Calculated properties

Calculations on monoclinic C5H5ClIAs [No. 11] (P = 2 GPa) with rVV10 (remark: without LO-TO splitting) yield a highest phonon wavenumber at q = 0 (without LO–TO splitting) of 3119 cm⁻¹. Calculations on tetragonal Ca1 Sr1 Te4 [No. 125] with PBEsol (remark: without LO-TO splitting) yield a highest phonon wavenumber at q = 0 (without LO–TO splitting) of 184 cm⁻¹. Calculations on rhombohedral Al1 Cu2 Ga1 O4 [No. 166] with PBEsol (remark: without LO-TO splitting) yield a highest phonon wavenumber at q = 0 (without LO–TO splitting) of 774 cm⁻¹. Calculations on tetragonal Co1 Ir1 Mo2 [No. 123] with MACE-MPA-0 (machine-learned potential) (remark: without LO-TO splitting) yield a highest phonon wavenumber at q = 0 (without LO–TO splitting) of 199 cm⁻¹. Calculations on rhombohedral Mg6 S1 Se6 Sn1 [No. 160] with PBEsol (remark: without LO-TO splitting) yield a highest phonon wavenumber at q = 0 (without LO–TO splitting) of 331 cm⁻¹. Calculations on orthorhombic Na2 S2 Sn1 Te1 [No. 44] with PET-OMat-S (machine-learned potential) (remark: without LO-TO splitting) yield a highest phonon wavenumber at q = 0 (without LO–TO splitting) of 359 cm⁻¹. Calculations on LiHfRhGe [F-43m] with MACE-MPA-0 (machine-learned potential) (remark: without LO-TO splitting) yield a highest phonon wavenumber at q = 0 (without LO–TO splitting) of 440 cm⁻¹. With PET-OMat-S (machine-learned potential), we obtain for rhombohedral Cu2 Pb3 Se3 Te2 [No. 166] (remark: without LO-TO splitting) a highest phonon wavenumber at q = 0 (without LO–TO splitting) of 145 cm⁻¹.